First-principles data

At the HSE06, as a correction to r2SCAN+rVV10 level, the (001) face of tetragonal As$_2$CaF$_{12}$ (space group P-4m2) shows an ionisation energy by HSE06 of 12.19 eV and an electron affinity by HSE06 at the most stable face of 3.98 eV.

At the HSE06, as a correction to r2SCAN+rVV10 level, the (001) face of monoclinic Cu$_2$GeMgSTe$_3$ (space group Cm) shows an ionisation energy by HSE06 of 5.10 eV and an electron affinity by HSE06 of 3.91 eV.

According to HSE06, as a correction to r2SCAN+rVV10, the (001) face of orthorhombic AsInO$_3$ (space group Pnma) (atoms: as cut) has an ionisation energy by HSE06 of 7.27 eV and an electron affinity by HSE06 of 3.85 eV.

According to HSE06, as a correction to r2SCAN+rVV10, the (100) face of cristobalite-type AsBO$_4$ has an ionisation energy by HSE06 of 11.29 eV and an electron affinity by HSE06 of 4.45 eV.

According to HSE06, as a correction to r2SCAN, the (0001) face of alpha-O$_8$P$_2$Sr$_3$ (space group R-3m) has an ionisation energy by HSE06 of 5.38 eV and an electron affinity by HSE06 of -2.06 eV.

At the HSE06, as a correction to r2SCAN+rVV10 level, the (11-20) surface of Zn2InSbO6 (space group R3) shows an ionisation energy by HSE06 of 8.43 eV and an electron affinity by HSE06 of 5.28 eV.

According to HSE06, as a correction to r2SCAN+rVV10, the (11-20) face of hexagonal SeZn (space group P6$_3$mc) has an ionisation energy by HSE06 of 6.29 eV and an electron affinity by HSE06 at the most stable face of 3.80 eV. Experiment gives SeZn (F-43m) an ionisation energy of 6.82 eV (vacuum-cleaved surface) and an electron affinity of 4.09 eV (300 K).

At the HSE06, as a correction to r2SCAN+rVV10 level, the (100) face of kesterite BeCu$_2$S$_4$Sn shows an ionisation energy by HSE06 of 5.75 eV and an electron affinity by HSE06 at the most stable face of 3.98 eV.

According to HSE06, as a correction to r2SCAN+rVV10, the (110) surface of MgGa2SiN4 (space group Pmn21) (against: InP) (remark: about 0.6 eV more on a face of like energy) has an ionisation energy by HSE06 of 5.98 eV and an electron affinity by HSE06 of 1.68 eV.

At the HSE06, as a correction to r2SCAN+rVV10 level, the (100) face of monoclinic Br$_4$KSTa (space group C2) shows an ionisation energy by HSE06 of 7.42 eV and an electron affinity by HSE06 of 4.59 eV.

At the HSE06, as a correction to r2SCAN+rVV10 level, the (10-10) surface of LiCaGaF6 (space group P-31c) (remark: about 0.5 eV more on a face of like energy) shows an ionisation energy by HSE06 of 10.92 eV and an electron affinity by HSE06 at the most stable face of 1.70 eV.

According to HSE06, as a correction to r2SCAN+rVV10, the (110) face of cassiterite (O$_2$Sn) has an ionisation energy by HSE06 of 9.24 eV and an electron affinity by HSE06 of 6.11 eV. When O2Sn (P42/mnm) is measured, the ionisation energy is 7.9 eV (valence band maximum relative to vacuum) and the electron affinity is 4.9 eV.

At the HSE06, as a correction to r2SCAN+rVV10 level, the (0001) surface of rhombohedral Al4C3 (space group R-3m) (atoms: as cut) shows an ionisation energy by HSE06 of 3.90 eV and an electron affinity by HSE06 of 1.74 eV.

At the HSE06, as a correction to r2SCAN+rVV10 level, the (010) face of orthorhombic Cd$_2$HgSSe$_2$ (space group Imm2) shows an ionisation energy by HSE06 of 6.28 eV and an electron affinity by HSE06 at the most stable face of 5.19 eV.

At the HSE06, as a correction to r2SCAN+rVV10 level, the (001) face of tetragonal Ba$_2$CdGe$_2$O$_7$ (space group P-42$_1$m) (remark: about 2.8 eV more on a face of like energy; a learned potential puts a cut that couldn't be used 0.10 J/m² lower) shows an ionisation energy by HSE06 of 4.45 eV and an electron affinity by HSE06 at the most stable face of -0.21 eV.

At the HSE06, as a correction to r2SCAN+rVV10 level, the (110) face of tetragonal AlCuTe$_2$ (space group I-42d) (atoms: as cut) shows an ionisation energy by HSE06 of 5.09 eV and an electron affinity by HSE06 of 2.83 eV.

According to HSE06, as a correction to r2SCAN+rVV10, the (110) surface of PbSn4Te5 (space group I4/mmm) (remark: about 0.7 eV more on a face of like energy) has an ionisation energy by HSE06 of 4.03 eV and an electron affinity by HSE06 at the most stable face of 3.68 eV.

At the HSE06, as a correction to r2SCAN+rVV10 level, the (0001) face of rhombohedral Br$_4$GeMg (space group R-3m) shows an ionisation energy by HSE06 of 6.66 eV and an electron affinity by HSE06 at the most stable face of 3.51 eV.

According to HSE06, as a correction to r2SCAN+rVV10, the (001) surface of LuBi2O4Cl (space group P4/mmm) has an ionisation energy by HSE06 of 7.32 eV and an electron affinity by HSE06 of 4.85 eV.

According to HSE06, as a correction to r2SCAN+rVV10, the (0001) face of rhombohedral BrH$_2$Tb (space group R-3m) (remark: 4f levels left out) has an ionisation energy by HSE06 of 5.62 eV and an electron affinity by HSE06 of 3.23 eV.

According to HSE06, as a correction to r2SCAN+rVV10, the (0001) surface of ilmenite CdTiO3 (space group R-3) (atoms: as cut, against: CdTe) has an ionisation energy by HSE06 of 4.75 eV and an electron affinity by HSE06 of 0.11 eV.

According to HSE06, as a correction to r2SCAN+rVV10, the (10-10) face of 2H delafossite AgCoO$_2$ (against: water) has an ionisation energy by HSE06 of 6.45 eV and an electron affinity by HSE06 of 3.69 eV.

According to HSE06, as a correction to r2SCAN+rVV10, the (001) face of stannite-type CdCu$_2$SiTe$_4$ has an ionisation energy by HSE06 of 4.94 eV and an electron affinity by HSE06 of 3.65 eV.

At the HSE06, as a correction to r2SCAN+rVV10 level, the (112) surface of CrVO4-type InPO4 (space group Cmcm) shows an ionisation energy by HSE06 of 9.21 eV and an electron affinity by HSE06 of 4.68 eV.